Simulation summary

Ba3Ga2Si2 (barium gallium silicide) in Immm, neutral Ar interstitial (Ar_{i}), 35-atom supercell, referenced to the pure elements by optPBE-vdW (remark: doubtful: it includes the strain energy of another functional's geometry) → E_form 2.36 eV
Nb3Mo5CN7 in Pm, neutral Mo monovacancy (V_{Mo}) (site 1 of 5), 32-atom supercell, referenced to the pure elements by GGA-PBEsol → E_form 3.79 eV
In3Ga4As7 (indium gallium arsenide) in R3, neutral native In interstitial (In_{i}), 28-atom supercell, referenced to the pure elements by GGA-PBEsol (remark: doubtful) → E_form 2.46 eV
ordered PbS0.125Se0.875 in Pmmm, neutral S antisite on the Se site (S_{Se}) (site 3 of 4), 32-atom supercell, referenced to the pure elements by PET-OMAD-S (machine-learned potential) → E_form 0.02 eV